Relaxed structures from a DFT study of trisilylamine adsorbed on hydroxylated bixbyite In2O3(111), with 3.4 bridging OH per nm²

They can include metastable forms and reference structures, such as a clean host or a free molecule. Learned potentials proposed many of the starting structures, and made any amorphous part.

A slab (H21In48NO78Si3), relaxed in r2SCAN+rVV10 with the first 49 atoms held:
151
Lattice="14.3236 0 0 -7.1618 12.4046 0 0 0 32" pbc="T T F"
H 4.276 0.312 5.001
H 11.913 3.546 5
H 5.291 8.563 5
H 0.086 6.326 5.257
H -1.729 9.163 5.256
H 1.632 9.319 5.257
O 4.125 0.157 5.938
O 12.12 3.493 5.937
O 5.232 8.755 5.94
O -0.043 6.332 6.211
O 1.694 9.202 6.211
O -1.659 9.272 6.21
O 3.449 5.996 6.622
O -3.696 6.417 6.621
O 0.241 12.394 6.621
O 8.838 3.029 6.812
O 5.363 3.233 6.812
O 7.277 6.14 6.812
O 10.528 0.131 6.859
O 2.008 3.218 6.858
O 8.942 9.053 6.859
In -1.904 5.331 7.169
In 3.492 8.091 7.17
In -1.595 11.385 7.169
In 3.666 1.933 7.328
In 7.031 1.986 7.265
In 10.812 2.209 7.328
In 9.084 5.096 7.264
In 5.364 5.319 7.264
In 7 8.26 7.328
In -0.003 8.269 7.389
In 1.7 5.216 7.525
In -3.497 8.32 7.525
In 1.79 11.269 7.525
In 0.347 2.245 7.673
In -5.394 10.978 7.673
In 5.04 11.583 7.672
O 1.87 0.644 7.817
O 12.826 1.298 7.816
O 6.782 10.46 7.818
O -0.257 4.351 8.133
O 3.517 10.007 8.134
O -3.268 10.448 8.133
O 5.279 0.783 8.196
O 11.002 4.181 8.196
O 5.197 7.437 8.195
O -1.653 7.294 8.305
O 1.667 7.327 8.305
O -0.021 10.185 8.306
O 7.304 2.253 9.325
O 5.462 4.96 9.337
O 8.718 5.229 9.332
O 10.541 1.834 9.513
O 3.487 2.351 9.524
O 7.464 8.214 9.541
O 1.95 4.888 9.686
O -3.906 8.276 9.712
O 1.946 11.645 9.685
O 0.289 2.021 9.836
O -5.55 11.138 9.848
O 5.254 11.647 9.841
In 12.533 1.347 10.143
In 6.881 10.187 10.148
In 2.058 0.88 10.154
In 5.415 1.29 10.213
In 10.487 4.019 10.188
In 5.578 7.073 10.207
In 0.004 4.139 10.303
In -3.565 10.341 10.315
In 3.558 10.329 10.31
In 7.17 4.147 10.368
In 8.746 1.194 10.452
In 3.823 4.228 10.466
In 1.787 6.935 10.461
In 8.912 6.996 10.526
In -2.057 7.373 10.457
In 0.249 10.496 10.46
O -0.289 6.24 10.767
O 1.87 9.034 10.79
O -1.61 9.518 10.791
O -1.937 3.381 10.938
O 5.188 9.038 10.928
O -3.271 12.398 10.967
O 10.819 5.893 11.105
O 3.775 6.432 11.131
O 6.873 0.061 11.154
O 5.605 3.058 11.377
O 8.88 3.309 11.367
O 7.043 6.066 11.395
O 12.632 0.934 12.28
O 1.615 1.012 12.283
O 7.177 10.489 12.277
O 9.169 0.839 12.447
O 0.282 3.941 12.46
O 3.336 4.087 12.47
O -3.83 10.225 12.504
O 3.593 10.653 12.468
O 9.135 7.489 12.602
O 1.485 6.995 12.785
O -1.904 7.524 12.752
O 0.301 10.229 12.775
In -0.323 6.007 12.963
In 2.068 9.111 12.987
In -1.783 9.596 12.98
In -1.673 3.023 13.095
In 5.332 9.403 13.087
In -3.784 12.361 13.114
In 14.286 0.018 13.182
In 3.5 6.068 13.325
In 10.683 6.16 13.264
In 8.966 2.91 13.441
In 5.239 3.155 13.449
In 8.703 9.366 13.436
In 0.265 12.396 13.351
In 10.873 0.167 13.453
In 1.89 2.956 13.461
In 7.289 6.273 13.481
O -1.952 4.985 13.808
O 3.76 8.15 13.779
O -1.788 11.802 13.82
O 7.06 2.092 13.889
O 8.942 4.988 13.858
O 5.474 5.229 13.89
O 3.655 1.849 14.034
O 10.903 2.259 14.031
O 6.896 8.295 13.985
O -5.628 11.47 14.338
O 0.002 1.964 14.381
O 5.463 11.438 14.372
O 2.045 11.825 14.64
O 2.136 4.817 14.676
H -4.351 9.02 14.858
H 0.775 9.1 15.096
H -0.149 1.962 15.332
N -1.868 9.459 15.334
H 5.541 11.32 15.325
H -3.426 11.4 15.344
H -5.369 11.546 15.265
O -3.576 7.011 15.382
Si -1.877 11.283 15.472
H -0.313 11.408 15.505
H 2.268 4.807 15.629
H 1.919 11.865 15.592
H -0.505 7.199 15.678
H -3.101 6.329 15.878
Si -0.4 8.668 15.913
Si -3.267 8.567 16.052
H -1.951 11.835 16.869
H -4.138 9.374 16.955
H -2.434 7.928 17.171
H -0.076 8.956 17.326

A slab (H21In48NO78Si3), relaxed in r2SCAN+rVV10 with the first 49 atoms held:
151
Lattice="14.3236 0 0 -7.1618 12.4046 0 0 0 32" pbc="T T F"
H 4.276 0.312 5.001
H 11.913 3.546 5
H 5.291 8.563 5
H 0.086 6.326 5.257
H -1.729 9.163 5.256
H 1.632 9.319 5.257
O 4.125 0.157 5.938
O 12.12 3.493 5.937
O 5.232 8.755 5.94
O -0.043 6.332 6.211
O 1.694 9.202 6.211
O -1.659 9.272 6.21
O 3.449 5.996 6.622
O -3.696 6.417 6.621
O 0.241 12.394 6.621
O 8.838 3.029 6.812
O 5.363 3.233 6.812
O 7.277 6.14 6.812
O 10.528 0.131 6.859
O 2.008 3.218 6.858
O 8.942 9.053 6.859
In -1.904 5.331 7.169
In 3.492 8.091 7.17
In -1.595 11.385 7.169
In 3.666 1.933 7.328
In 7.031 1.986 7.265
In 10.812 2.209 7.328
In 9.084 5.096 7.264
In 5.364 5.319 7.264
In 7 8.26 7.328
In -0.003 8.269 7.389
In 1.7 5.216 7.525
In -3.497 8.32 7.525
In 1.79 11.269 7.525
In 0.347 2.245 7.673
In -5.394 10.978 7.673
In 5.04 11.583 7.672
O 1.87 0.644 7.817
O 12.826 1.298 7.816
O 6.782 10.46 7.818
O -0.257 4.351 8.133
O 3.517 10.007 8.134
O -3.268 10.448 8.133
O 5.279 0.783 8.196
O 11.002 4.181 8.196
O 5.197 7.437 8.195
O -1.653 7.294 8.305
O 1.667 7.327 8.305
O -0.021 10.185 8.306
O 7.29 2.26 9.335
O 5.418 4.929 9.345
O 8.718 5.209 9.32
O 10.55 1.845 9.506
O 3.497 2.346 9.546
O 7.445 8.225 9.511
O 1.944 4.87 9.711
O -3.907 8.283 9.682
O 1.955 11.645 9.678
O 0.287 2.027 9.845
O -5.561 11.145 9.846
O 5.254 11.643 9.843
In 2.052 0.881 10.152
In 5.413 1.305 10.225
In 12.527 1.347 10.156
In 10.499 4.065 10.199
In 5.542 7.051 10.208
In 6.875 10.178 10.158
In -0.013 4.15 10.302
In -3.585 10.332 10.295
In 3.566 10.336 10.312
In 8.762 1.206 10.44
In 7.154 4.141 10.377
In 8.898 6.994 10.443
In 0.263 10.497 10.444
In 3.812 4.193 10.546
In 1.779 6.925 10.46
In -2.061 7.404 10.454
O -0.301 6.263 10.773
O 1.875 9.028 10.783
O -1.61 9.545 10.772
O -1.942 3.393 10.935
O 5.172 9.013 10.941
O -3.277 12.387 10.953
O 6.877 0.055 11.114
O 10.839 5.947 11.13
O 3.744 6.369 11.17
O 7.024 6.055 11.338
O 8.899 3.332 11.359
O 5.618 3.057 11.466
O 1.655 1.014 12.301
O 12.64 0.954 12.289
O 7.157 10.497 12.277
O 9.183 0.821 12.411
O 9.021 7.518 12.445
O 0.24 3.976 12.473
O -3.897 10.167 12.475
O 3.606 10.66 12.48
O 3.374 3.923 12.589
O 1.479 6.988 12.801
O -1.867 7.651 12.811
O 0.347 10.23 12.82
In -1.771 9.72 12.946
In -0.363 6.057 12.959
In 2.091 9.112 12.965
In -1.716 3.071 13.095
In 5.34 9.413 13.105
In -3.786 12.252 13.067
In 14.296 0.006 13.18
In 7.355 0.035 13.294
In -3.674 6.37 13.325
In 9.021 2.971 13.429
In 3.471 6.068 13.352
In 7.323 6.367 13.411
In 10.842 0.171 13.459
In 1.785 2.966 13.502
In 8.725 9.305 13.476
In 5.395 3.339 13.582
O -1.837 11.696 13.708
O 7.165 2.112 13.83
O -2.016 5.071 13.767
O 5.485 5.455 13.774
O 3.75 8.167 13.79
O 8.965 5.074 13.861
O 10.909 2.266 14.05
O 6.905 8.353 14.05
O -0.045 1.962 14.384
O -5.59 11.359 14.361
O 5.453 11.478 14.39
O 3.104 1.472 14.511
O 2.079 4.827 14.7
O -4.134 8.121 14.695
O 1.931 11.901 14.68
H 4.902 3.11 15.247
H -0.181 1.952 15.338
H 5.526 11.36 15.343
H -5.459 11.567 15.296
H 2.355 4.74 15.619
H -4.231 7.993 15.643
H 1.852 12.124 15.612
H -3.274 10.7 15.927
Si 3.313 1.369 16.13
H -0.872 10.915 16.304
H 7.245 1.71 16.434
H 2.227 0.442 16.615
N 4.778 0.67 16.69
H 3.061 2.675 16.785
Si -2.222 11.347 16.752
Si 6.094 1.594 17.36
H 5.626 2.932 17.783
H -2.396 10.861 18.149
H 6.563 0.843 18.56

A slab (H21In48NO78Si3), relaxed in r2SCAN+rVV10 with the first 49 atoms held:
151
Lattice="14.3236 0 0 -7.1618 12.4046 0 0 0 32" pbc="T T F"
H 4.276 0.312 5.001
H 11.913 3.546 5
H 5.291 8.563 5
H 0.086 6.326 5.257
H -1.729 9.163 5.256
H 1.632 9.319 5.257
O 4.125 0.157 5.938
O 12.12 3.493 5.937
O 5.232 8.755 5.94
O -0.043 6.332 6.211
O 1.694 9.202 6.211
O -1.659 9.272 6.21
O 3.449 5.996 6.622
O -3.696 6.417 6.621
O 0.241 12.394 6.621
O 8.838 3.029 6.812
O 5.363 3.233 6.812
O 7.277 6.14 6.812
O 10.528 0.131 6.859
O 2.008 3.218 6.858
O 8.942 9.053 6.859
In -1.904 5.331 7.169
In 3.492 8.091 7.17
In -1.595 11.385 7.169
In 3.666 1.933 7.328
In 7.031 1.986 7.265
In 10.812 2.209 7.328
In 9.084 5.096 7.264
In 5.364 5.319 7.264
In 7 8.26 7.328
In -0.003 8.269 7.389
In 1.7 5.216 7.525
In -3.497 8.32 7.525
In 1.79 11.269 7.525
In 0.347 2.245 7.673
In -5.394 10.978 7.673
In 5.04 11.583 7.672
O 1.87 0.644 7.817
O 12.826 1.298 7.816
O 6.782 10.46 7.818
O -0.257 4.351 8.133
O 3.517 10.007 8.134
O -3.268 10.448 8.133
O 5.279 0.783 8.196
O 11.002 4.181 8.196
O 5.197 7.437 8.195
O -1.653 7.294 8.305
O 1.667 7.327 8.305
O -0.021 10.185 8.306
O 7.306 2.241 9.356
O 5.449 4.947 9.36
O 8.709 5.216 9.35
O 10.546 1.853 9.558
O 3.509 2.346 9.564
O 7.429 8.193 9.56
O 1.938 4.883 9.703
O -3.903 8.287 9.694
O 1.957 11.65 9.715
O 0.294 2.023 9.859
O -5.556 11.137 9.861
O 5.261 11.641 9.86
In 2.056 0.87 10.163
In 5.426 1.266 10.207
In 12.541 1.341 10.166
In 10.519 4.053 10.205
In 5.553 7.075 10.216
In 6.887 10.186 10.165
In -0.006 4.136 10.304
In -3.572 10.341 10.304
In 3.574 10.338 10.307
In 7.165 4.136 10.378
In 1.76 6.942 10.416
In 8.923 6.998 10.448
In -2.055 7.397 10.437
In 0.258 10.471 10.427
In 8.764 1.197 10.491
In 3.803 4.228 10.457
O -0.291 6.253 10.78
O 1.884 9.028 10.794
O -1.604 9.531 10.8
O -1.925 3.387 10.976
O 5.18 9.036 10.974
O -3.258 12.388 10.967
O 10.844 5.935 11.144
O 6.892 0.029 11.168
O 3.729 6.428 11.155
O 8.895 3.35 11.406
O 5.671 2.995 11.461
O 6.909 5.99 11.476
O 12.636 0.93 12.326
O 1.651 0.989 12.327
O 7.186 10.471 12.329
O 0.298 3.962 12.508
O 3.382 4.091 12.514
O 9.038 7.508 12.459
O -3.874 10.206 12.504
O 3.583 10.673 12.523
O 9.073 0.922 12.562
O -1.876 7.615 12.816
In -0.389 6.032 12.941
O 1.433 7.009 12.871
O 0.353 10.146 12.876
In 2.12 9.082 12.955
In -1.79 9.678 12.978
In -1.657 3.039 13.123
In 5.364 9.421 13.115
In -3.687 12.326 13.115
In 7.155 12.399 13.211
In 3.335 6.1 13.292
In -3.626 6.365 13.332
In 0.205 12.26 13.314
In 9.114 3 13.444
In 5.099 3.105 13.423
In 7.434 6.372 13.442
In 10.841 0.176 13.497
In 1.868 2.913 13.485
In 8.761 9.333 13.479
O -2.007 5.032 13.804
O 3.803 8.112 13.797
O -1.772 11.637 13.797
O 9.005 5.061 13.945
O 3.634 1.809 14.108
O 7.046 2.237 14.115
O 10.949 2.248 14.105
O 6.916 8.306 14.082
O 5.509 5.175 14.194
O 0.024 1.942 14.43
O -5.501 11.416 14.427
O 5.462 11.439 14.429
O -4.112 8.133 14.693
O 2.379 4.717 14.761
O 1.879 12.056 14.775
H 7.031 2.152 15.08
H -0.137 1.939 15.38
H 5.547 11.319 15.382
H -5.423 11.536 15.381
H 1.937 5.017 15.561
H -4.176 8.036 15.648
H 1.846 11.51 15.566
Si 5.535 5.357 15.839
H 8.272 3.819 16.341
H 4.393 6.175 16.302
N 7.003 6.151 16.314
H 5.499 4.002 16.456
H 5.66 8.472 16.507
H 8.123 8.584 16.545
H 9.633 5.849 16.63
Si 8.341 5.185 16.909
Si 6.915 7.805 16.906
H 8.215 5.054 18.387
H 6.928 7.727 18.398
